Computed values

[DFT (r2SCAN)] amorphous In-Ga-Zn-O (In:Ga:Zn = 3:1:1), In atom (bonded to 6 O; 3.94 Å from the defect) at an O vacancy with one H 2.7 Å away (charge -1; as H on metal; the missing O was bonded to 4 In; the metals nearest to the vacant site are In at 1.9 Å, In at 2.3 Å, In at 2.6 Å, In at 2.7 Å and In at 2.8 Å) (remark: such values missed their lab check, which had only other elements; a learned potential made the glass; it may ionize in a larger cell; metals trap two of the electrons, and in HSE06 such forms are almost never as stable as charge +1): C_Q (e²qQ/h) of ¹¹⁵In = -188 MHz, EFG tensor asymmetry = 0.51